| Compound | System | Functional | Remark | Result |
|---|---|---|---|---|
| α-cristobalite SiO$_2$(101) slab with single (Q3) silanols at a coverage of 4.9 nm⁻² | surface O atom (bonded to H and Si, and to Mg of the adsorbate; level with the adsorbate-free surface's top heavy atom) beside the adsorbed product of the step O-Mg(C5H5)* + H2O → O-Mg(OH)* + CpH (earlier: MgCp2 binds at O-H and loses Cp as CpH), adsorbate coverage of 0.61 per nm² | r2SCAN ΔSCF on r2SCAN+rVV10 geometries | its lab check passed, but had no case like this; the product may have lower forms | binding energy E$_b$ of the oxygen 1s level with respect to the vacuum level of the surface without adsorbates (calibrated to one measured line) 539.96 eV; ΔE$_B$(O 1s) relative to the substrate line 1.98 eV; O 1s core-level shift excluding final-state screening, relative to the same line of the substrate 1.42 eV; final-state contribution to the O 1s core-level shift relative to the substrate peak 0.56 eV |
| bare amorphous Al2O3 | surface O atom (bonded to 2 Al; 0.9 Å below the surface's top heavy atom) | HSE06 ΔSCF on r2SCAN+rVV10 geometries | one small patch, and a learned potential made the glass | vacuum-referenced O 1s core-level binding energy calibrated against one experimental peak 536.91 eV; ΔE$_B$(O 1s) relative to the substrate line 0.09 eV |
| amorphous InGaZnO$_4$ bearing 6.9 OH groups per square nanometer | O atom (bonded to Mo, and to Zn of the surface) of intact adsorbed MoO2Cl2, adsorbate coverage of 0.86 per nm² | r2SCAN ΔSCF on r2SCAN+rVV10 geometries | its lab check passed, but had no case like this; one small patch, and a learned potential made the glass; the surface is metastable, as it has a lower form; partly dissociated, with a bond stretched by over 18%; at best metastable, as a reacted form is lower; a bond of the surface opens | binding energy E$_b$ of the oxygen 1s level with respect to the vacuum level of the surface without adsorbates (calibrated to one measured line) 535.84 eV; ΔE$_B$(O 1s) relative to the substrate line 1.30 eV; O 1s core-level shift excluding final-state screening, relative to the same line of the substrate 1.41 eV; final-state contribution to the O 1s core-level shift relative to the substrate peak -0.11 eV |
| amorphous HfO$_2$ bearing 6.7 OH groups per square nanometer | surface O atom (bonded to H and Hf, and to Al of the adsorbate; donating an H bond to O; 0.1 Å below the adsorbate-free surface's top heavy atom) beside the adsorbed product of the step O-H* + AlEt3 → O-AlEt2* + C2H6, adsorbate coverage of 0.84 per nm² | HSE06 ΔSCF on r2SCAN+rVV10 geometries | its lab check passed, but had no case like this; one small patch, and a learned potential made the glass; the product may have lower forms | binding energy E$_b$ of the oxygen 1s level with respect to the vacuum level of the surface without adsorbates (calibrated to one measured line) 536.10 eV; ΔE$_B$(O 1s) relative to the substrate line 1.75 eV |
| Ru(0001), with a quarter layer of O in hcp hollows (2×2) | O atom (bonded to C, and to Ru of the surface) of intact adsorbed EtCOOH, coverage 0.99 per nm² | r2SCAN ΔSCF on r2SCAN+rVV10 geometries | its lab check passed, but had no case like this | O 1s BE (vs. E$_F$, one-point calibration to experiment) 532.14 eV |
| p(2×2)-O/Ir(111) (0.25 ML, fcc hollow) | O atom (in C10H10Co2O4; bonded to C; O-C 1.18 Å; one of 2 alike) of reacted dicobalt hexacarbonyl tert-butylacetylene (split into C10H10Co2O4 (on Ir), CO (on Ir and O) and CO2 (with O from the slab, with no bond to the surface)), adsorbate coverage of 0.98 per nm² | RPBE ΔSCF on r2SCAN+rVV10 geometries | its lab check passed, but had no case like this; other products may be lower | O 1s BE (vs. E$_F$, one-point calibration to experiment) 530.49 eV |
| Mo(110), with half a layer of O in threefold hollows (2×1) | O atom (bonded to C, and to 2 Mo of the surface) of intact adsorbed tricarbonyl(2,3-dimethylbutadiene)ruthenium, coverage 0.89 per nm² | r2SCAN ΔSCF on r2SCAN+rVV10 geometries | its lab check passed, but had no case like this; at best metastable, as a reacted form is lower | O 1s BE (vs. E$_F$, one-point calibration to experiment) 531.26 eV |
| hydroxylated m-ZrO$_2$($\bar{1}$11) at a bridging OH coverage of 4.5 nm⁻² | surface O atom (bonded to 2 H and Zr; donating an H bond to S; 0.5 Å above the adsorbate-free surface's top heavy atom) beside reacted BuSH (split into C4H9S (on Zr) and H (on O)), adsorbate coverage of 0.75 per nm² | r2SCAN ΔSCF on r2SCAN+rVV10 geometries | its lab check passed, but had no case like this; other products may be lower | binding energy E$_b$ of the oxygen 1s level with respect to the vacuum level of the surface without adsorbates (calibrated to one measured line) 537.91 eV; ΔE$_B$(O 1s) relative to the substrate line 3.25 eV; O 1s core-level shift excluding final-state screening, relative to the same line of the substrate 1.66 eV; final-state contribution to the O 1s core-level shift relative to the substrate peak 1.59 eV |
| clean NiAl(110) | O atom (in CO; bonded to C) of reacted Ni(CO)4 (split into C3NiO3 (on Al and Ni) and CO (on Ni)), adsorbate coverage of 1.08 per nm² | RPBE ΔSCF on r2SCAN+rVV10 geometries | its lab check passed, but had no case like this; other products may be lower | O 1s BE (vs. E$_F$, one-point calibration to experiment) 532.33 eV |
| hydroxylated anatase TiO2(001), with 4.7 terminal OH per nm² | O atom (in C9H21O3Ti; bonded to C and Ti; accepting an H bond from O; one of 3 alike) of the adsorbed product of the step O-H* + Ti(OiPr)4 → O-Ti(OiPr)3* + iPrOH, coverage 0.78 per nm² | PBEsol ΔSCF on r2SCAN+rVV10 geometries | its lab check passed, but had no case like this; the real surface's full reconstruction is left out; the product may have lower forms | binding energy E$_b$ of the oxygen 1s level with respect to the vacuum level of the surface without adsorbates (calibrated to one measured line) 536.33 eV; ΔE$_B$(O 1s) relative to the substrate line 0.64 eV |